Computed values

CuAu$_{3}$(110) contact on CaO(100) by r2SCAN+rVV10 with HSE06 band edges (remark: this method failed a lab check: a barrier's change between two metals on one substrate) → Schottky barrier Φ$_{n}$ 2.60 eV, Schottky barrier Φ$_{p}$ 2.71 eV
Fm-3m CaF2(111) on F-43m BAs(111)B, fit 2 by r2SCAN+rVV10 → smallest cross-interface atomic separation 3.14 Å
TiO$_{2}$(100) (P4$_{2}$/mnm) on top of cubic C(110) by r2SCAN+rVV10 with HSE06 band edges → VBO (film relative to the substrate) -1.68 eV, CBO (film relative to the substrate) -3.61 eV
TiB$_{2}$(10$\bar{1}$1) contact on MgO(100), lattice match 2 by r2SCAN+rVV10 with HSE06 band edges (remark: this method failed a lab check: a barrier's change between two metals on one substrate) → Schottky barrier Φ$_{n}$ 3.34 eV, Schottky barrier Φ$_{p}$ 3.36 eV
tetragonal GeO$_{2}$(101)/InPO$_{4}$(010) junction by r2SCAN+rVV10 → work of separation (WoS) 0.868 J/m^2, smallest cross-interface atomic separation 1.63 Å, interface dipole potential step ΔV -1.66 eV
nickel beryllium zinc germanide (Ni$_{3}$Be$_{2}$ZnGe) in Cmcm, orthorhombic by r2SCAN → E$_{f}$ -0.29 eV/atom
lithium copper sulfide (LiCuS) in P6$_{3}$/mmc, hexagonal by r2SCAN → strain ε of the best symmetry-retaining coincidence lattice with Si(111) 0.1 %, minimal coincident interface area (MCIA) with Si(111) at 2% tolerance 13 Å², in-plane strain for the best simple symmetry-conserving match to the silicon (111) substrate 0.1 %, epitaxial strain on Si(111) (best simple match) 0.1 %
Fm-3m Xe(110) on F-43m GaSb(110) by r2SCAN+rVV10 → work of separation (WoS) 0.191 J/m^2, smallest cross-interface atomic separation 3.73 Å, interface dipole potential step ΔV -0.368 eV
HfSiO$_{4}$/GaN interface by r2SCAN with hybrid band edges (remark: a learned potential made the glass; this method failed a lab check: barrier for electrons) → ΔE$_{c}$ (insulator relative to the semiconductor) 2.92 eV
FeB-type TiSi in Pnma by r2SCAN → E$_{f}$ -0.80 eV/atom [experiment: formation enthalpy -39.2 kcal/mol (orthorhombic)]
Ar(100)/XeF$_{2}$(101) junction by r2SCAN+rVV10 → work of separation (WoS) 0.120 J/m^2, smallest cross-interface atomic separation 3.19 Å, interface dipole potential step ΔV -0.0479 eV
Zn$_{0.75}$Mg$_{0.25}$Se/In$_{0.125}$Al$_{0.875}$P heterostructure (substrate: GaAs$_{0.6875}$P$_{0.3125}$(110)) by HSE06 + spin-orbit coupling (remark: this method failed a lab check: barrier for electrons) → CBO (second layer relative to the first layer) -0.151 eV